NaSn2As2 [R-3m] by PET-MAD-S 1.6 (machine-learned potential) => E_f -0.30 eV per atom
monoclinic Ca4BiTe2Br [P2, monoclinic] by PBEsol => E_f -1.50 eV per atom
tetragonal FePbGe [P4/mbm, tetragonal] by rSCAN (remark: doubtful: it includes the strain energy of another functional's geometry) => E_f 0.29 eV per atom
monoclinic LiScNbCoCu2Al3 [Pm, monoclinic] by r²SCAN => E_f -0.24 eV per atom
tetragonal Ba5Sb2OSe [P4/mmm, tetragonal] by HSE06 => E_f -1.78 eV per atom
tetragonal In3BSb4 [P4/mmm, tetragonal] by PET-MAD-S 1.6 (machine-learned potential) => E_f 0.35 eV per atom
Al2Se3S2 [Cm] by r2SCAN+rVV10 (remark: doubtful: it includes the strain energy of another functional's geometry) => E_f -0.69 eV per atom
monoclinic Zr3V2Se10 [C2/m, monoclinic] by rev-vdW-DF2 => E_f -1.06 eV per atom
cubic TaNiCo4 [F-43m, cubic] by r²SCAN (remark: doubtful) => E_f -0.05 eV per atom
tetragonal Pd5Cu2Sb [I4/mmm, tetragonal] by LDA (remark: doubtful: it includes the strain energy of another functional's geometry) => E_f -0.24 eV per atom
orthorhombic Pb2SnO4 [Pnma, orthorhombic] by PBEsol => E_f -1.24 eV per atom
tetragonal Ba2PtHgN [P4/mmm, tetragonal] by BEEF-vdW => E_f -0.54 eV per atom